First-principles data

PBEsol gives a two-dimensional crystal of GaSe an ionization potential of 5.88 eV.

PBE predicts that a two-dimensional crystal of HfZrO4 has an ionization potential of 7.82 eV.

PBEsol predicts that a two-dimensional crystal of P has an ionization potential of 4.93 eV.

TPSS predicts that a two-dimensional crystal of ScSbSeTe2 (remark: doubtful) has an ionization potential of 5.12 eV.

PBE predicts that a two-dimensional crystal of PbI2 (biaxially strained in plane by +1%) has an ionization potential of 6.50 eV.

PBEsol predicts that a two-dimensional crystal of InGaSe3 (uniaxial strain εyy = -2%, y in-plane and ⊥ shortest lattice vector) (remark: doubtful) has an ionization potential of 6.01 eV.

PBEsol predicts that a two-dimensional crystal of MgSc2Se4 has an ionization potential of 5.62 eV.

PBE predicts that a two-dimensional crystal of InBiSTe2 (remark: doubtful) has an ionization potential of 5.98 eV.

WC gives a sheet of PbSeO3 an ionization potential of 5.98 eV.

HSE06 predicts that a two-dimensional crystal of PbCl2 has an ionization potential of 7.93 eV.

PBEsol gives a two-dimensional crystal of SnBi2Te4 an ionization potential of 5.07 eV.

PBE gives a two-dimensional crystal of Bi2Te2S (uniaxial Δa/a0 = +2.4%, with a the shortest lattice vector) an ionization potential of 5.52 eV.

PBE gives a two-dimensional crystal of MoSe2 (lattice fixed to that of NbSe2) an ionization potential of 5.36 eV.

rSCAN predicts that a sheet of Pt3TeS2Se3 (-1% biaxial strain in its plane) has an ionization potential of 5.90 eV.

PBEsol+D3(BJ) gives a two-dimensional crystal of InGaSSe (uniaxial strain εyy = +1.2%, y in-plane and ⊥ shortest lattice vector) (remark: doubtful) an ionization potential of 6.01 eV.

HSE06 gives a two-dimensional crystal of GeS (lattice fixed to that of GeSe) an ionization potential of 5.75 eV.

PW91 predicts that a sheet of AgP2BiS6 (remark: doubtful) has an ionization potential of 6.26 eV.

PBEsol gives a sheet of GeBi2Te4 an ionization potential of 5.15 eV.

WC gives a two-dimensional crystal of HfZrSn2Se8 (lattice fixed to that of HfZrSn2S8) an ionization potential of 5.56 eV.

WC predicts that a two-dimensional crystal of WSSe (uniaxial Δa/a0 = -0.75%, with a the shortest lattice vector) (remark: doubtful) has an ionization potential of 5.03 eV.

PBE predicts that a sheet of TiS2 has an ionization potential of 5.75 eV.

optB88-vdW gives a two-dimensional crystal of GaTe an ionization potential of 5.44 eV.

PBEsol gives a two-dimensional crystal of WMoS4 (uniaxially strained by +2% along a shortest lattice vector, transverse dimensions unchanged) an ionization potential of 5.85 eV.

LAK predicts that a two-dimensional crystal of SbI3 has an ionization potential of 6.35 eV.